Computed values

crystal	system	theory	remark	result
fluorine incorporated in place of oxygen in an amorphous oxide of In, Ga and Zn in the atomic ratio 1:1:2	Fermi level at the conduction band minimum, against ½F2 and ½O2	HSE06	a learned potential made the glass; not checked against measurements	formation energy spread (1σ) over sites at charge +1 0.30 eV
chlorine incorporated in place of oxygen in an amorphous oxide of In, Ga and Zn in the atomic ratio 1:4:1	Fermi level at the conduction band minimum, against ½Cl2 and ½O2	HSE06 (relaxed in HSE06)	a learned potential made the glass; not checked against measurements; some of its traps are shallow in r2SCAN, and may ionise in a larger cell	formation energy spread (1σ) over sites at charge -1 0.18 eV
vacant O site in amorphous In–W oxide (In:W = 5:1)	Fermi level at the conduction band minimum, against ½O2	r2SCAN	a learned potential made the glass; not checked against measurements; single trapped electrons weren't searched, and may be lower in hybrids	formation energy spread (1σ) over sites at charge +2 0.53 eV
a-In-W-Zn-O (In:W:Zn = 3:1:2) containing an H_i defect	Fermi level at the conduction band minimum, against ½H2	HISS	a learned potential made the glass; not checked against measurements; single trapped electrons weren't searched, and may be lower in hybrids	formation energy spread (1σ) over sites at charge +1 0.19 eV; formation energy spread (1σ) over sites at charge -1 0.53 eV; formation energy standard deviation across sites (charge -1, -1 state restricted to the hydride) 0.47 eV
substitutional F on the O site in amorphous Ga-Zn-O (Ga:Zn = 1:2)	Fermi level at the conduction band minimum, against ½F2 and ½O2	DD-PBE0	a learned potential made the glass; not checked against measurements	formation energy spread (1σ) over sites at charge +1 0.33 eV
interstitial O in amorphous In-Zn oxide (In:Zn = 1:2)	Fermi level at the conduction band minimum, against ½O2	HSE06 (relaxed in HSE06)	a learned potential made the glass; not checked against measurements, and a related check on crystals missed	formation energy spread (1σ) over sites at charge -2 0.37 eV
interstitial H in amorphous In-Ga-Sn-Zn oxide (In:Ga:Sn:Zn = 2:1:1:2)	Fermi level at the conduction band minimum, against ½H2	r2SCAN	a learned potential made the glass; not checked against measurements	formation energy spread (1σ) over sites at charge +1 0.22 eV; formation energy standard deviation across sites (charge -1, -1 state restricted to the hydride) 0.27 eV
interstitial H in amorphous Sn-Zn-O with an Sn/Zn atomic ratio of 2/1	Fermi level at the conduction band minimum, against ½H2	r2SCAN	a learned potential made the glass; not checked against measurements	formation energy spread (1σ) over sites at charge +1 0.18 eV; formation energy standard deviation across sites (charge -1, -1 state restricted to the hydride) 0.29 eV
F on O's site in amorphous In-Ga-Zn oxide (In:Ga:Zn = 2:1:2)	Fermi level at the conduction band minimum, against ½F2 and ½O2	HSE06	a learned potential made the glass; not checked against measurements; some sites trap no further electrons	formation energy spread (1σ) over sites at charge +1 0.37 eV
vacant O site in amorphous In–Al oxide (In:Al = 2:1)	Fermi level at the conduction band minimum, against ½O2	HISS	a learned potential made the glass; not checked against measurements	formation energy spread (1σ) over sites at charge +2 0.67 eV
interstitial Cl in amorphous Ga-Zn-O with an Ga/Zn atomic ratio of 2/1	Fermi level at the conduction band minimum, against ½Cl2	HSE06	a learned potential made the glass; not checked against measurements	formation energy spread (1σ) over sites at charge -1 0.51 eV
a-In-Sn-Zn-O (In:Sn:Zn = 3:1:2) containing an H_i defect	Fermi level at the conduction band minimum, against ½H2	HSE06 (relaxed in HSE06)	a learned potential made the glass; not checked against measurements	formation energy spread (1σ) over sites at charge +1 0.17 eV; formation energy standard deviation across sites (charge -1, -1 state restricted to the hydride) 0.23 eV
oxygen vacancy (V_O) in amorphous indium tin zinc oxide with In:Sn:Zn = 4:1:1	Fermi level at the conduction band minimum, against ½O2	HSE06 (relaxed in HSE06)	a learned potential made the glass; not checked against measurements	formation energy spread (1σ) over sites at charge +2 0.62 eV
an O vacancy holding one H in amorphous Sn-Zn oxide (Sn:Zn = 1:1)	Fermi level at the conduction band minimum, against ½O2 and ½H2	HISS	a learned potential made the glass; not checked against measurements; some of its traps are shallow in r2SCAN, and may ionise in a larger cell	formation energy spread (1σ) over sites at charge -1 0.56 eV
fluorine incorporated in place of oxygen in an amorphous oxide of In, Ga and Zn in the atomic ratio 1:3:2	Fermi level at the conduction band minimum, against ½F2 and ½O2	HISS	a learned potential made the glass; not checked against measurements	formation energy spread (1σ) over sites at charge +1 0.39 eV
interstitial H in amorphous SnO2	Fermi level at the conduction band minimum, against ½H2	HSE06 (relaxed in HSE06)	a learned potential made the glass; not checked against measurements; some of its traps are shallow in r2SCAN, and may ionise in a larger cell	formation energy spread (1σ) over sites at charge -1 0.43 eV
substitutional hydrogen on an oxygen site, H_O, in amorphous indium gallium tin oxide (In:Ga:Sn = 4:1:1)	Fermi level at the conduction band minimum, against ½O2 and ½H2	DD-PBE0	a learned potential made the glass; not checked against measurements; some of its traps are shallow in r2SCAN, and may ionise in a larger cell; at some sites another trap is over 1 eV lower	formation energy spread (1σ) over sites at charge -1 0.56 eV
vacant O site in amorphous In–Mg oxide (In:Mg = 5:1)	Fermi level at the conduction band minimum, against ½O2	DD-PBE0	a learned potential made the glass; not checked against measurements; some of its traps are shallow in r2SCAN, and may ionise in a larger cell	formation energy spread (1σ) over sites at charge 0 0.41 eV
Cl on O's site in amorphous InGaZnO4 of low density (5.24 g/cm³)	Fermi level at the conduction band minimum, against ½Cl2 and ½O2	HSE06	a learned potential made the glass; not checked against measurements	formation energy spread (1σ) over sites at charge +1 0.26 eV
interstitial O in amorphous In-Ga-O with an In/Ga atomic ratio of 1/5	Fermi level at the conduction band minimum, against ½O2	HISS	a learned potential made the glass; not checked against measurements, and a related check on crystals missed	formation energy spread (1σ) over sites at charge 0 0.13 eV; formation energy spread (1σ) over sites at charge -2 0.42 eV
fluorine incorporated in place of oxygen in an amorphous oxide of In, Ga and Zn in the atomic ratio 2:3:1	Fermi level at the conduction band minimum, against ½F2 and ½O2	DD-PBE0	a learned potential made the glass; not checked against measurements	formation energy spread (1σ) over sites at charge +1 0.42 eV
interstitial Cl in amorphous Ga-Zn-O with an Ga/Zn atomic ratio of 5/1	Fermi level at the conduction band minimum, against ½Cl2	HSE06	a learned potential made the glass; not checked against measurements	formation energy spread (1σ) over sites at charge -1 0.23 eV
vacant O site in amorphous In–Nb oxide (In:Nb = 5:1)	Fermi level at the conduction band minimum, against ½O2	HSE06	a learned potential made the glass; not checked against measurements; single trapped electrons weren't searched, and may be lower in hybrids; some of its traps are shallow in r2SCAN, and may ionise in a larger cell; at some sites another trap is over 1 eV lower	formation energy spread (1σ) over sites at charge 0 0.64 eV
substitutional Cl on the O site in amorphous In-Zn-O (In:Zn = 5:1)	Fermi level at the conduction band minimum, against ½Cl2 and ½O2	HSE06 (relaxed in HSE06)	a learned potential made the glass; not checked against measurements; some sites trap no further electrons	formation energy spread (1σ) over sites at charge +1 0.34 eV